Computed values

bare Cu(111), N atom (bonded to 2 C and Ti, and to Cu of the surface; one of 2 alike) of intact adsorbed Ti(NMe2)4, coverage 0.67 per nm² by PBEsol ΔSCF on r2SCAN+rVV10 geometries (remark: its lab check passed, but had no case like this) -> core-level N 1s binding energy (from the Fermi level, calibrated to one measured line) 398.53 eV
substrate-free TiO₂ film (tetragonal rutile, P42/mnm) with (110) orientation and 6 layers of cations, 2×1 cell, bare, 1 Ce_Ti per 38 Å² cell, dopants in the outermost cation layer by one-shot HSE06 on r2SCAN+rVV10 orbitals and geometries (remark: the same calculation in r2SCAN+rVV10 missed its lab check) -> segregation energy from the film's middle (negative if favorable) -0.514 eV per Ce
the aqueous cleavage of the Si-O bond of Si(OH)3-OSi(CH3)3 (a cluster model of a silylated oxide or low-k film) by water (helped by H3PO4), 3 further explicit waters, etchant at 1 mol/L, associative path by LC-ωPBE-D3(BJ)/SMD//B3LYP-D4 (remark: this method missed its lab check; the change with temperature is unreliable) -> log10 of the Eyring rate per bond in s⁻¹ (80 °C, 1 mol/L of etchant) -1.3, log10 of the Eyring rate per bond in s⁻¹ (160 °C, 1 mol/L of etchant) -0.8
α-cristobalite SiO₂(101) surface with 4.9 NH₂/nm², band of the twist of NH2 bonded to Hf and Si (the higher in wavenumber of 2 such; one mode per cell) at the reacting site after the step N-H* + HfCl4 → N-HfCl3* + HCl, slab model with a cell area of 1.6 nm² by HSE06-D3(BJ) (remark: not checked against measurements; one of several forms of this termination; the product may have lower forms) -> infrared intensity (per cell, field normal to the surface) 6.5 km/mol
Ru in place of one Ta atom 0.9 Å below the N-terminated ε-TaN(10-11) surface by rev-vdW-DF2 (remark: this method missed its lab check on pure metals) -> substitution energy (Ru taken from solid Ru, Ta returned to solid Ta) 2.11 eV, segregation energy (from the like site 3.3 Å deep, negative if this site is favored) -0.88 eV
clean Ge(001)-(2×1), reaction B(CH3)3(g) → B(CH3)2* + CH3* (dissociative adsorption; the two halves go to the two atoms of one dimer) at whichever two nearby dimer atoms give the lowest path (bare Ge and bare Ge), 2.56 nm² simulation cell by rev-vdW-DF2//r2SCAN+rVV10 (remark: r2SCAN+rVV10 missed its lab check on barriers) -> activation barrier (from the adsorbed state) 0.67 eV, transition-state energy (relative to the separated reactants) 0.23 eV, reverse barrier 1.09 eV, overall barrier (largest rise from any state to a later one) 0.67 eV
I-adsorbed Ru(0001) (θ = 1.3 I/nm², initially adsorbate-free surface), removal of one surface atom as Ru(g), in-plane supercell area: 0.76 nm2 by RPBE//r2SCAN+rVV10 (remark: not checked against measurements; an upper bound) -> removal energy (at the easiest site found, with any ligands taken from the surface) 7.34 eV
gas-phase oxidative addition Rh(C2H4)2(acac) + N2H4 → Rh(C2H4)2(acac)(NH2)2, acac: acetylacetonate by ωB97M-V//ωB97X-D3(BJ) (remark: this method missed its lab check on transition metals' reaction enthalpies) -> reaction enthalpy at 298 K 17.0 kJ/mol, Gibbs energy of reaction at 100 °C and 1 bar 72.7 kJ/mol, Gibbs energy of reaction at 200 °C and 1 bar 87.4 kJ/mol, Gibbs energy of reaction at 300 °C and 1 bar 101.7 kJ/mol, Gibbs energy of reaction at 400 °C and 1 bar 115.7 kJ/mol
fluorinated m-HfO₂(1̄11) at a coverage of 18.3 F atoms nm⁻², surface Hf atom (bonded to 3 O and 4 F, and to N of the adsorbate; 1.8 Å below the adsorbate-free surface's top heavy atom) beside intact adsorbed NMe3, adsorption density 0.76 nm⁻² by PBEsol ΔSCF on r2SCAN+rVV10 geometries (remark: its lab check passed, but had no case like this; the surface is metastable, as it has a lower form; its calibration, in a metal, may not carry over; a bond of the surface opens; less sure for a transition metal in a compound) -> core-level Hf 4f7/2 binding energy (from the vacuum level of the adsorbate-free surface, calibrated to one measured line) 24.33 eV
Zn₂SnO₄ (P₄₁₂₂) doped with 1.5×10^21 cm^-3 Ti on Sn sites (12.5% substitution), regularly spaced neutral dopants, constrained to the pristine r2SCAN cell, no SO coupling by r2SCAN meta-GGA (remark: not checked against measurements) -> mean energy of the lowest Ti d level in the conduction band (above the valence band edge) 3.50 eV, bottom of the lowest Ti d level in the conduction band (above the valence band edge) 3.30 eV, top of the lowest Ti d level in the conduction band (above the valence band edge) 3.84 eV, filling of the lowest Ti d level in the conduction band 0.0 %, share on Ti of the lowest Ti d level in the conduction band 78 %
Si0.5Ge0.5(100), with OH on each dimer's Si and H on its Ge, on alternate sides of the row, surface O atom (bonded to Si, and to Si of the adsorbate; level with the adsorbate-free surface's top heavy atom) beside the adsorbed product of the step O-H* + Si2Cl6 → O-Si(SiCl3)Cl2* + HCl (SiCl3 = trichlorosilyl), coverage 0.82 per nm² by r2SCAN on r2SCAN+rVV10 geometries (remark: one random arrangement of the alloy; the product may have lower forms) -> Bader charge of O (ground state) -1.64 e, Bader charge of O (with the core hole, counting its charge) -0.96 e
amorphous gallium-zinc oxide (1:2 Ga:Zn), metal with the most spin at an O vacancy holding one H (charge 0; with one electron trapped on metals) by LAK on r2SCAN geometries (remark: not checked against measurements; a learned potential made the glass; the isotropic part lacks core polarization; such forms are almost never the stable ones; most sites may ionize in a larger cell) -> isotropic ⁶⁹Ga hyperfine coupling (mean over 16 sites where that is Ga) 2315 MHz, isotropic ⁶⁹Ga hyperfine coupling (lowest of 16 sites where that is Ga) 1093 MHz, isotropic ⁶⁹Ga hyperfine coupling (highest of 16 sites where that is Ga) 3380 MHz, scatter (1σ) of the isotropic ⁶⁹Ga hyperfine coupling (over 16 sites where that is Ga) 695 MHz
LaAlO₃ (amorphous), reaction Al-O + H2 → Al-H + H-O of one molecule with one Al-O bond, at one 1.78 Å bond chosen for a low-energy saddle point, where the Al under attack has 4 O neighbours and the leaving O has 3 Al and 1 La, its other bonds lying at 91°, 92° and 175° to this one by PBE0-D3(BJ) on r2SCAN+rVV10 geometries (remark: a learned potential made the glass) -> calculated gap of the cell at Γ (before the molecule comes) 6.04 eV, calculated gap of the cell at Γ (with the molecule beside it, before it reacts) 6.10 eV
hafnon (HfSiO₄), defect pair of Hf-site Y and Si-site Al (YHf–AlSi), charge -1, spin 1/2, about Cs symmetry, nucleus: Al with 4 O at 1.70 to 1.79 Å, part of the defect, 1.79 Å from the atom with the most spin by HSE06 hybrid DFT -> net spin on the atom (in its Voronoi cell) -0.005 electrons, net s spin on the atom (in its PAW sphere) -0.003 electrons, net p spin on the atom (in its PAW sphere) -0.006 electrons
wurtzite ZnO (space group No. 186), defect pair of a vacant O site and O-site S (VO–SO), charge +1, spin 1/2, about Cs symmetry, nucleus: O with 4 Zn at 1.94 to 1.99 Å, 4.73 Å from the atom with the most spin, mean of 2 alike by r2SCAN on HSE06 geometries (remark: this charge is never the stable one) -> quadrupole coupling eQVzz/h of ¹⁷O -0.83 MHz, net spin on the atom (in its Voronoi cell) 0.023 electrons
isolated Zn adatom on Fe(100) by r2SCAN+rVV10 (remark: this method missed its lab check on barriers) -> hopping diffusion barrier in the easiest direction 0.561 eV, barrier for exchange with a surface atom 0.883 eV
alpha-Al₂O₃ (space group No. 167), defect pair of Al-site Si and O-site N (SiAl–NO), charge +1, spin 1/2, about C1 symmetry, nucleus: Si with 5 O at 1.77 to 1.91 Å and 1 N at 1.80 Å, part of the defect, 1.8 Å from the atom with the most spin by PBEsol on HSE06 geometries -> net spin on the atom (in its Voronoi cell) -0.002 electrons
gas-phase silylation reaction ZrCl₄ + Si₂Cl₆ → Zr(SiCl₃)Cl₃ + SiCl₄ by transition-state theory with Eckart tunneling on ωB97M-V//ωB97X-D3(BJ) (remark: not checked against measurements) -> log10 of the rate constant in cm³ molecule⁻¹ s⁻¹ (100 °C, high-pressure limit) -40.3, log10 of the rate constant in cm³ molecule⁻¹ s⁻¹ (200 °C, high-pressure limit) -35.0, log10 of the rate constant in cm³ molecule⁻¹ s⁻¹ (300 °C, high-pressure limit) -31.5, log10 of the rate constant in cm³ molecule⁻¹ s⁻¹ (400 °C, high-pressure limit) -29.0
4H-SiC, defect pair of Si-site Ti and Si-site Be (TiSi–BeSi), Si_h–Si_k site pair, M(q = -1) = 1 μ_B, M(q = -2) = 0 μ_B by DD-r2SCAN -> transition level above valence band (-1/-2) 1.23 eV, transition level below conduction band (-1/-2) 2.27 eV
cleavage of CH₃CCHC* into CH₂CCHC* and H* on the Al/Cu-terminated (101) surface of θ-phase CuAl₂ by rev-vdW-DF2 (remark: this method missed its lab check) -> activation barrier from the adsorbed reactant 1.48 eV
amorphous InGaZnO₄ surface with OH at an areal density of 6.9 nm⁻², surface Ga atom (bonded to 3 O, and to N of the adsorbate; 0.9 Å below the adsorbate-free surface's top heavy atom) beside the adsorbed product of the step O-H* + O-W(NtBu)2(NMe2)* → (O)2W(NtBu)2* + HNMe2 (earlier: W(NtBu)2(NMe2)2 binds at O-H and loses NMe2 as HNMe2), adsorption density 0.86 nm⁻² by PBEsol ΔSCF on r2SCAN+rVV10 geometries (remark: its lab check passed, but had no case like this; one small patch, and a learned potential made the glass; the surface is metastable, as it has a lower form; its calibration, in a metal, may not carry over; the product may have lower forms) -> core-level Ga 2p3/2 binding energy (from the vacuum level of the adsorbate-free surface, calibrated to one measured line) 1121.96 eV
ZrSiO4 (space group I41/amd), interstitial H next to interstitial H, charge -1, spin 1/2, about C1 symmetry, nucleus: Si with 4 O at 1.61 to 1.64 Å, 3.69 Å from the atom with the most spin by r2SCAN on HSE06 geometries (remark: this charge is never the stable one) -> net spin on the atom (in its Voronoi cell) 0.004 electrons
ordered Hf₀.₅Zr₀.₅O₂ (space group No. 7), defect pair of Hf-site W and Hf-site Al (WHf–AlHf), polar orthorhombic phase, Hf and Zr in alternate (001) planes, charge 0, spin 1/2, about C1 symmetry, nucleus: Zr with 7 O at 2.06 to 2.27 Å, 3.39 Å from the atom with the most spin by HSE06 hybrid DFT (remark: hardly checked against measurements for such a metal; the isotropic part lacks core polarization) -> axial ⁹¹Zr hyperfine coupling b (A∥ = a + 2b) -0.75 MHz
pristine Ir(111) slab, band of the in-plane vibration of H bonded to three Ir (the higher in wavenumber of 2 such; one mode per cell) at the reacting site before the step NMe2* + H* → HNMe2 (earlier: HNMe2 dissociates at a bond to H), slab model with a cell area of 1.0 nm² by GGA-PBEsol (remark: such values missed their lab check in r2SCAN+rVV10) -> harmonic wavenumber 777 cm-1